r2SCAN+rVV10 run on H-capped GaP(001)-2×2, reaction PH3(g) + H* → PH2* + H2(g) (exchange with a surface group; the molecule's H atom bonds to the surface group's H atom, and the rest of the molecule stays on the surface) at a surface P atom, one H adsorbed on each dimer, 1.18 nm² slab cell finished: ΔZPE‡ (transition state minus adsorbed state) = -0.10 eV, zero-point vibrational energy (ZPVE) correction to the TS energy, relative to the separated reactants = -0.05 eV, ZPE shift of the initial-state adsorption energy (before reaction) = 0.04 eV, ZPE contribution to the overall reaction energy, with reactants and products both at infinite separation = -0.12 eV
r2SCAN+rVV10 run on a shorted capacitor of tetragonal (P4mm) BaTiO3 (001) between Rh-ended RhAl(001) electrodes, 17 cation planes thick, ending in BaO, CsCl-type RhAl strained to fit the film, abrupt single-domain model, planes counted from the interface that the polarization points away from (remark: not checked against measurements; the electrode is strained by up to 5.7%) finished: layer-projected DOS at the Fermi energy, cation layer 7 = 5.3e-07 per eV per cation, layer-projected DOS at the Fermi energy, cation layer 8 = 4.5e-06 per eV per cation, layer-projected DOS at the Fermi energy, cation layer 9 = 4.2e-08 per eV per cation, layer-projected DOS at the Fermi energy, cation layer 10 = 4.8e-06 per eV per cation, layer-projected DOS at the Fermi energy, cation layer 11 = 1.4e-07 per eV per cation, layer-projected DOS at the Fermi energy, cation layer 12 = 8.8e-05 per eV per cation
r2SCAN+rVV10 run on XeF2 adsorbed on W(110), with half a layer of O in threefold hollows (2×1), coverage 0.88 per nm², reacted: split into Xe (unbound) and 2 × F (on W), 2 Xe-F bonds opened finished: length of the shortest adsorbate-to-surface F-W bond = 2.11 angstrom
HSE06 run on low quartz (SiO2), C(Si)-F(O) complex, charge 0, spin 1/2, about C1 symmetry, nucleus: O with 2 Si at 1.61 Å, 3.76 Å from the atom with the most spin finished: oxygen-17 hyperfine interaction tensor eigenvalue closest to zero = -5.33 MHz, principal component of A(¹⁷O) with the second-largest magnitude = -5.41 MHz, principal component of A(¹⁷O) with the largest absolute value = -6.86 MHz, core correction A1c to the ¹⁷O Fermi-contact hyperfine coupling = 0.18 MHz